Computed values

formula; symmetry; system; theory; calculated energy gap [eV]
monoclinic In2ZnAg4(100); C2/m; t_film = 5.8 Å; optB88-vdW; 0.00
hexagonal GaNiTi; P-62m; -; DFT (PBEsol); 0.00
Hf4C3N; -; (110) film, ~11 Å thick ({100} of the parent cubic lattice); HSEsol; 0.00
tetragonal Cu2MnMgS4(100); I-42m; t_film = 5.3 Å; PBEsol+DMFT; 0.00